Simulation summary

## bare Mo(110) against amorphous Si3N4 having 4.3 NH2 and 4.3 NH sites per nm², initial uptake of tricarbonyl(cycloheptatriene)molybdenum after the inhibitor ethanol (100 Pa; a layer with a one-molecule gap in each cell wherever it stays), 10 Pa precursor partial pressure
transition-state theory on r2SCAN+rVV10 (no better than guessing on published processes) results
remark: this method missed its lab check on sticking probabilities; first steps on ideal surfaces, not a film's selectivity; one patch of a glass that a learned potential made; the slab has a lower form; this approach missed its lab check on selectivity; uptake on Mo(110) is rough; uptake on Si3N4 is rough
log10 of the uptake rate on Mo(110) over that on Si3N4 (150 °C): -0.1
log10 of the uptake rate on Mo(110) over that on Si3N4 (250 °C): -0.5
log10 of the uptake rate on Mo(110) over that on Si3N4 (350 °C): -0.8